| formula | system | functional | remark | result |
|---|---|---|---|---|
| amorphous In-Ga-Zn-O (In:Ga:Zn = 1:1:2) | O atom (neighbours Ga at 1.91 Å (which has 4 O), Zn at 2.00 Å (4 O), Zn at 2.03 Å (4 O), In at 2.27 Å (4 O); 2.77 Å from the defect) at an O vacancy (charge +1; the missing O was bonded to 1 In and 2 Zn; nearest metals Zn at 2.0 Å, Zn at 2.3 Å, In at 2.3 Å, Ga at 3.3 Å and Ga at 3.5 Å) | r2SCAN meta-GGA | a learned potential made the glass; it may ionize in a larger cell; this form is never the stable one in HSE06 | site-projected s spin magnetisation (PAW sphere) 0.012 electrons; p-orbital spin population in the atom's PAW sphere 0.030 electrons |
| amorphous InGaZnO4 with a low mass density of 4.75 g cm⁻³ | O atom (neighbours Ga at 1.87 Å (which has 4 O), In at 2.11 Å (4 O), In at 2.13 Å (5 O); 3.18 Å from the defect) at an O vacancy (charge +1; the missing O was bonded to 3 In and 1 Ga; nearest metals In at 2.0 Å, In at 2.3 Å, In at 2.5 Å, Ga at 2.7 Å and Zn at 3.5 Å) | LAK on r2SCAN geometries | a learned potential made the glass; this form is never the stable one in HSE06 | site-projected s spin magnetisation (PAW sphere) 0.004 electrons; p-orbital spin population in the atom's PAW sphere 0.063 electrons |
| amorphous In-Ga-Zn-O (In:Ga:Zn = 2:3:1) | In atom (neighbours O at 2.16, 2.18, 2.20, 2.24, 2.30 and 2.32 Å; nearest metal Ga at 3.12 Å; 2.5 Å from the defect) at an O vacancy (charge +1; the missing O was bonded to 3 In; nearest metals In at 2.0 Å, In at 2.1 Å, In at 2.5 Å, Zn at 3.4 Å and Ga at 3.5 Å) | HSE06 on r2SCAN geometries | a learned potential made the glass; this form is never the stable one in HSE06 | site-projected s spin magnetisation (PAW sphere) 0.003 electrons; p-orbital spin population in the atom's PAW sphere 0.002 electrons; d-orbital spin population in the atom's PAW sphere 0.001 electrons |
| amorphous In-Zn oxide (In:Zn = 1:2) | In atom (neighbours O at 2.14, 2.16, 2.17, 2.18, 2.24 and 2.31 Å; nearest metal Zn at 3.04 Å; 4.23 Å from the defect) at interstitial H (charge 0; as H on metal; nearest metals Zn at 1.7 Å, In at 2.1 Å, In at 2.5 Å, Zn at 2.9 Å and Zn at 3.0 Å) | LAK on r2SCAN geometries | a learned potential made the glass; the structure isn't a minimum in HSE06; this form is never the stable one in HSE06 | site-projected s spin magnetisation (PAW sphere) -0.002 electrons; p-orbital spin population in the atom's PAW sphere -0.001 electrons; d-orbital spin population in the atom's PAW sphere 0.001 electrons |
| a-Ga-Zn-O (cation ratio Ga:Zn = 1:1) | O atom (neighbours Zn at 1.89 Å (which has 3 O), Zn at 1.95 Å (4 O), Zn at 1.96 Å (4 O), Zn at 2.06 Å (4 O); 2.47 Å from the defect) at interstitial H (charge 0; as H on metal; nearest metals Zn at 1.8 Å, Zn at 1.9 Å, Zn at 2.2 Å, Zn at 2.6 Å and Zn at 2.8 Å) | r2SCAN meta-GGA | a learned potential made the glass; the structure isn't a minimum in HSE06; this form is never the stable one in HSE06 | site-projected s spin magnetisation (PAW sphere) 0.003 electrons; p-orbital spin population in the atom's PAW sphere 0.117 electrons |
| amorphous In-Ga-Zn oxide (In:Ga:Zn = 1:3:2) | Zn atom (neighbours O at 1.93, 1.99, 1.99, 2.12 and 2.45 Å; nearest metal Zn at 2.86 Å; 5.49 Å from the defect) at an O vacancy holding one H (charge 0; as H on metal; the missing O was bonded to 1 In and 3 Ga; nearest metals Ga at 1.7 Å, In at 2.2 Å, Ga at 2.3 Å, Ga at 2.4 Å and Ga at 3.0 Å) | r2SCAN meta-GGA | a learned potential made the glass; this form is never the stable one in HSE06 | site-projected s spin magnetisation (PAW sphere) 0.002 electrons; p-orbital spin population in the atom's PAW sphere 0.002 electrons; d-orbital spin population in the atom's PAW sphere 0.002 electrons |
| amorphous Ga2O3 | Ga atom (neighbours O at 1.85, 1.85 and 1.87 Å; H at 1.59 Å; nearest metal Ga at 2.98 Å; 1.59 Å from the defect) at an O vacancy holding two H (charge +1; as one H on metal and a hydroxyl; the missing O was bonded to 3 Ga; nearest metals Ga at 1.9 Å, Ga at 1.9 Å, Ga at 2.5 Å, Ga at 3.3 Å and Ga at 3.5 Å) | r2SCAN meta-GGA | a learned potential made the glass; this form is never the stable one in HSE06 | site-projected s spin magnetisation (PAW sphere) 0.006 electrons; p-orbital spin population in the atom's PAW sphere 0.006 electrons; d-orbital spin population in the atom's PAW sphere 0.000 electrons |
| amorphous In-Zn oxide (In:Zn = 1:1) | Zn atom (neighbours O at 1.96, 2.02 and 2.04 Å; nearest metal Zn at 2.78 Å; 1.72 Å from the defect) with the most spin in its sphere at an O vacancy (charge +1; the missing O was bonded to 1 In and 2 Zn; nearest metals Zn at 1.7 Å, Zn at 1.9 Å, In at 2.4 Å, In at 3.4 Å and Zn at 3.6 Å) | r2SCAN meta-GGA | a learned potential made the glass; it may ionize in a larger cell; this form is never the stable one in HSE06 | site-projected s spin magnetisation (PAW sphere) 0.083 electrons; p-orbital spin population in the atom's PAW sphere 0.065 electrons; d-orbital spin population in the atom's PAW sphere -0.005 electrons |
| amorphous In-Ga-Zn-O (In:Ga:Zn = 1:2:1) | Zn atom (neighbours O at 1.98, 1.99, 2.00, 2.23 and 2.34 Å; nearest metal Zn at 2.94 Å; 4.29 Å from the defect) at interstitial H (charge 0; as H on metal; nearest metals Zn at 1.7 Å, Ga at 2.3 Å, Ga at 2.6 Å, Ga at 2.9 Å and Ga at 3.0 Å) | r2SCAN meta-GGA | a learned potential made the glass; this form is never the stable one in HSE06 | site-projected s spin magnetisation (PAW sphere) 0.002 electrons; p-orbital spin population in the atom's PAW sphere 0.003 electrons; d-orbital spin population in the atom's PAW sphere 0.004 electrons |
| amorphous In-Ga-Zn-O (In:Ga:Zn = 2:1:2) | O atom (neighbours Zn at 2.02 Å (which has 3 O), Zn at 2.09 Å (4 O), In at 2.15 Å (5 O), In at 2.18 Å (6 O); 2.74 Å from the defect) at an O vacancy (charge +1; the missing O was bonded to 1 In and 3 Zn; nearest metals Zn at 1.6 Å, Zn at 1.9 Å, In at 2.5 Å, Zn at 3.2 Å and Zn at 3.5 Å) | LAK on r2SCAN geometries | a learned potential made the glass; this form is never the stable one in HSE06 | site-projected s spin magnetisation (PAW sphere) 0.004 electrons; p-orbital spin population in the atom's PAW sphere 0.029 electrons |
| a-In-Ga-O (cation ratio In:Ga = 1:1) | O atom (neighbours Ga at 2.06 Å (which has 4 O), In at 2.12 Å (6 O), In at 2.27 Å (5 O), In at 2.29 Å (7 O); 3.04 Å from the defect) at an O vacancy (charge +1; the missing O was bonded to 1 In and 2 Ga; nearest metals Ga at 1.7 Å, Ga at 1.8 Å, In at 2.5 Å, In at 3.5 Å and In at 3.8 Å) | HSE06 on r2SCAN geometries | a learned potential made the glass; this form is never the stable one in HSE06 | site-projected s spin magnetisation (PAW sphere) 0.005 electrons; p-orbital spin population in the atom's PAW sphere 0.050 electrons |
| a-Ga-Zn-O (cation ratio Ga:Zn = 1:2) | O atom (neighbours Zn at 1.90 Å (which has 4 O), Zn at 1.92 Å (4 O), Zn at 1.95 Å (3 O), Zn at 2.07 Å (4 O); 3.65 Å from the defect) at an O vacancy holding one H (charge 0; as H on metal; the missing O was bonded to 1 Ga and 3 Zn; nearest metals Ga at 1.8 Å, Zn at 2.1 Å, Zn at 2.2 Å, Zn at 3.0 Å and Ga at 3.3 Å) | HSE06 on r2SCAN geometries | a learned potential made the glass; this form is never the stable one in HSE06 | site-projected s spin magnetisation (PAW sphere) 0.005 electrons; p-orbital spin population in the atom's PAW sphere 0.039 electrons |
| amorphous In-Ga-Zn-O (In:Ga:Zn = 1:3:6) | Zn atom (neighbours O at 1.95, 1.96, 2.14 and 2.18 Å; nearest metal Zn at 2.91 Å; 1.96 Å from the defect) at an O vacancy (charge +1; the missing O was bonded to 4 Zn; nearest metals Zn at 1.9 Å, Zn at 2.0 Å, Zn at 2.3 Å, Zn at 2.5 Å and Zn at 2.6 Å) | LAK on r2SCAN geometries | a learned potential made the glass; it may ionize in a larger cell; this form is never the stable one in HSE06 | site-projected s spin magnetisation (PAW sphere) 0.027 electrons; p-orbital spin population in the atom's PAW sphere 0.025 electrons; d-orbital spin population in the atom's PAW sphere 0.007 electrons |
| amorphous Ga-Zn oxide (Ga:Zn = 1:5) | Zn atom (neighbours O at 1.90, 1.95 and 2.00 Å; nearest metal Zn at 2.85 Å; 2.21 Å from the defect) at an O vacancy (charge +1; the missing O was bonded to 2 Ga and 1 Zn; nearest metals Ga at 1.6 Å, Ga at 1.9 Å, Zn at 2.2 Å, Zn at 3.0 Å and Zn at 3.4 Å) | HSE06 on r2SCAN geometries | a learned potential made the glass; the structure isn't a minimum in HSE06; this form is never the stable one in HSE06 | site-projected s spin magnetisation (PAW sphere) 0.000 electrons; p-orbital spin population in the atom's PAW sphere 0.005 electrons; d-orbital spin population in the atom's PAW sphere 0.006 electrons |
| amorphous In-Ga-Zn oxide (In:Ga:Zn = 3:2:1) | O atom (neighbours Ga at 1.92 Å (which has 3 O), In at 2.16 Å (5 O), Zn at 2.19 Å (5 O), In at 2.32 Å (6 O); 3.04 Å from the defect) at an O vacancy holding one H (charge 0; as H on metal; the missing O was bonded to 2 In, 1 Ga and 1 Zn; nearest metals Ga at 1.9 Å, In at 2.4 Å, Zn at 2.5 Å, In at 2.6 Å and In at 3.6 Å) | LAK on r2SCAN geometries | a learned potential made the glass; it may ionize in a larger cell; this form is never the stable one in HSE06 | site-projected s spin magnetisation (PAW sphere) 0.005 electrons; p-orbital spin population in the atom's PAW sphere 0.042 electrons |
| a-In-Zn-O (cation ratio In:Zn = 5:1) | In atom (neighbours O at 2.13, 2.14, 2.17, 2.22, 2.26 and 2.27 Å; nearest metal In at 3.14 Å; 3.04 Å from the defect) at interstitial H (charge 0; as H on metal; nearest metals Zn at 1.9 Å, Zn at 2.8 Å, Zn at 3.0 Å, In at 3.0 Å and In at 3.1 Å) | r2SCAN meta-GGA | a learned potential made the glass; this form is never the stable one in HSE06 | site-projected s spin magnetisation (PAW sphere) -0.002 electrons; p-orbital spin population in the atom's PAW sphere -0.001 electrons; d-orbital spin population in the atom's PAW sphere 0.000 electrons |